{"compound": "germanium (Ge)", "system": "substitutional Ga impurity paired with F at an interstitial site, at the measured lattice, charge 0, atom: Ga with 1 F at 1.93 Å and 3 Ge at 2.39 to 2.40 Å, part of the defect", "method": "HSE06 ΔSCF on r²SCAN geometries", "remark": "such values missed their lab check, which had only other elements; one k-point can split like atoms by about 0.3 eV", "Ga 2p core-level shift with respect to Ga_Ge in the -1 charge state [eV]": 0.71}
{"compound": "non-crystalline In-Ga oxide of metal composition In:Ga = 1:5", "system": "Ga atom (neighbours O at 1.83, 1.84 and 1.87 Å; H at 1.62 Å; nearest metal Ga at 3.08 Å; 1.62 Å from the defect) at interstitial H (charge -1; as H on metal; nearest metals Ga at 1.6 Å, In at 2.0 Å, In at 3.3 Å, Ga at 3.4 Å and Ga at 3.5 Å)", "method": "LAK ΔSCF on r²SCAN geometries", "remark": "not checked against measurements; a learned potential made the glass; usually not the lowest form at this charge; without the cell's charged background, about 0.2 eV higher per unit of positive charge", "Ga 2p core-level shift (CLS) from the mean Ga binding energy in the pristine film [eV]": -0.23}